{"formula": "(100) monoclinic MgPb₄Se₅ surface", "sg": "C2/m, monoclinic", "case": "18.3 Å film", "xc": "HISS+SOC", "calculated smallest direct gap [eV]": 1.215}
{"formula": "(010) orthorhombic MgCd₂S₃ surface", "sg": "Cmc2₁, orthorhombic", "case": "10.6 Å film", "xc": "WC", "calculated smallest direct gap [eV]": 2.117}
{"formula": "(112̄0) trigonal KLi₂AcBi₂ surface", "sg": "P3̄m1, trigonal", "case": "4.9 Å film", "xc": "HSE06", "calculated smallest direct gap [eV]": 1.221}
{"formula": "trigonal Ba₂MgF₆", "sg": "P3̄m1, trigonal", "xc": "HSE12+SOC", "calculated smallest direct gap [eV]": 10.33, "hole mass (harmonic mean over directions) [m_e]": 1.631}